At the DD-RSH-CAM with spin-orbit coupling level, BiPO4 [I41/amd] shows a theoretical minimum direct energy gap less the fundamental gap with the dielectric-dependent range-separated hybrid DD-RSH-CAM of 0.00 eV.